HISS+SOC gives a CuTaZn₂(1 1 0) slab (P4mm, No. 99) (film thickness 7.9 Å) (remark: doubtful: it includes the strain energy of another functional's geometry) a surface formation energy of 1.91 J m⁻².